## Li24Nb7SbO32 [R3m]
hybrid DFT (HSE06) results
formation energy from the elements: -2.42 eV atom⁻¹

## titanium vanadium oxide Ti2VO4 [C2/c]
r2SCAN+U results
formation energy from the elements: -2.83 eV atom⁻¹

## Sn2As2Te5 [P-3m1]
r2SCAN+rVV10 results
formation energy from the elements: -0.10 eV atom⁻¹

## intermetallic Y2Zn5Al3 [Ibam]
DFT (r2SCAN) results
formation energy from the elements: -0.41 eV atom⁻¹

## intermetallic Ca3MgPt8 [R3m]
DFT (r2SCAN) results
formation energy from the elements: -0.91 eV atom⁻¹

## YBi15O24 [Pm]
DFT (r2SCAN) results
formation energy from the elements: -1.42 eV atom⁻¹

## Ni16TiSi15O48 [P1]
r2SCAN+U results
formation energy from the elements: -2.35 eV atom⁻¹

## Ba3Cd2In3 [Cmcm]
r2SCAN+rVV10 results
formation energy from the elements: -0.51 eV atom⁻¹

## intermetallic Ca3Rh2Bi3 [Cmcm]
r2SCAN+rVV10 results
formation energy from the elements: -0.71 eV atom⁻¹

## hexagonal Ge2Sb2Te5 [P-3m1]
r2SCAN+rVV10 results
formation energy from the elements: -0.09 eV atom⁻¹
observed: formation enthalpy = -96.16 kJ/mol (layered tetradymite-like, 298 K, silver-saturated, extrapolated from 455-505 K, EMF of galvanic cells)

## barium aluminum nitride Ba3AlN3 [P63/m]
DFT (r2SCAN) results
formation energy from the elements: -0.87 eV atom⁻¹

## Nb3Te2 [I4/mmm]
r2SCAN+rVV10 results
formation energy from the elements: -0.41 eV atom⁻¹

## zirconium sulfide Zr2S [Pnnm]
DFT (r2SCAN) results
formation energy from the elements: -1.25 eV atom⁻¹

## hafnium tungsten oxide HfWO4 [C2/m]
r2SCAN+rVV10 results
formation energy from the elements: -2.86 eV atom⁻¹

## SrAlGeH [P3m1]
DFT (r2SCAN) results
formation energy from the elements: -0.62 eV atom⁻¹

## NaTbGeO4 [Pnma]
DFT (r2SCAN) results
formation energy from the elements: -2.69 eV atom⁻¹

## PdCd8Sn7Sb8As8 [P1]
r2SCAN+rVV10 results
formation energy from the elements: -0.07 eV atom⁻¹

## tantalum chromium carbide Ta2Cr2C3 [R-3m]
DFT (PBEsol) results
formation energy from the elements: -0.38 eV atom⁻¹

## AgSnTe2 [R-3m]
r2SCAN+rVV10 results
formation energy from the elements: -0.21 eV atom⁻¹

## AgGaGe2Se6 [Cc]
DFT (r2SCAN) results
formation energy from the elements: -0.40 eV atom⁻¹

## CaIn [Pm-3m]
DFT (r2SCAN) results
formation energy from the elements: -0.58 eV atom⁻¹

## intermetallic CaHg2 [P6/mmm]
r2SCAN+rVV10 results
formation energy from the elements: -0.55 eV atom⁻¹
observed: CaHg2 (phase not stated): formation enthalpy = -169 kJ/mol (298 K, Knudsen effusion mass spectrometry)

## 3R-CuFeO2
r2SCANh results
formation energy from the elements: -1.33 eV atom⁻¹
observed: formation enthalpy = -127.3 kcal/mol (single crystal, 298 K)

## blue gold (AuIn2)
r2SCAN+rVV10 results
formation energy from the elements: -0.29 eV atom⁻¹
observed: formation enthalpy = -18 kcal/mol (298.15 K)

## Mg2BN2Br [C2/c]
DFT (r2SCAN) results
formation energy from the elements: -1.28 eV atom⁻¹

## Ta5Ni [C2/m]
DFT (r2SCAN) results
formation energy from the elements: -0.02 eV atom⁻¹

## intermetallic Sm2Co5Ga2 [R-3m], spin-restricted
DFT (r2SCAN) results
formation energy from the elements: -0.11 eV atom⁻¹

## holmium tantalum oxide HoTaO4 [C2/c]
DFT (r2SCAN) results
formation energy from the elements: -3.58 eV atom⁻¹

## rubidium platinum sulfide RbPt2S3 [R-3m]
DFT (r2SCAN) results
formation energy from the elements: -0.82 eV atom⁻¹

## Al7SbTe16O44 [P1]
r2SCANh results
formation energy from the elements: -1.63 eV atom⁻¹

## intermetallic Ba2Ni2Hg [Cmmm]
DFT (r2SCAN) results
formation energy from the elements: -0.10 eV atom⁻¹

## C6O2N4F6 [P21/c]
r2SCAN+rVV10 results
formation energy from the elements: -0.75 eV atom⁻¹